Compound, Space group, Case, Functional, Result, experiment
HfZr2N3, C2/m, -, DFT (PBEsol), lattice constant a 5.553 Å; lattice constant b 9.622 Å; lattice constant c 5.557 Å; density 9.558 g/cm³; mean distance to the nearest neighbour 2.249 Å; β of the conventional cell 109.4 °, -
Al2WMo, C2/m, +2% biaxial strain in the (001) plane, r2SCAN meta-GGA, lattice constant a 5.543 Å; lattice constant b 8.708 Å; lattice constant c 2.708 Å; density 8.898 g/cm³; mean distance to the nearest neighbour 2.708 Å; shortest distance from W to its first shell of neighbours 2.708 Å, -
ordered Sn₀.₈Ge₀.₂SSe, No. 156, under uniaxial strain of -3% in the [112̄0] direction, PBE+D3(BJ), lattice constant a 3.701 Å; lattice constant c 29.73 Å; density 5.292 g/cm³; mean distance to the nearest neighbour 2.595 Å; shortest distance from Ge to its first shell of neighbours 2.472 Å; longest distance from Ge to its first shell of neighbours 2.554 Å, -
delta3-MoN, -, +1.5% isotropic strain within the (0001) plane, DFT-LDA, lattice constant a 5.737 Å; lattice constant c 5.537 Å; density 9.255 g/cm³; mean distance to the nearest neighbour 2.127 Å; shortest distance from N to its first shell of neighbours 2.114 Å; longest distance from N to its first shell of neighbours 2.200 Å, "unstrained MoN (hexagonal): density = 9.2 g/cm³ (298 K); unstrained MoN (hexagonal, N superlattice, P63mc): a = 5.725, c = 5.608 Å"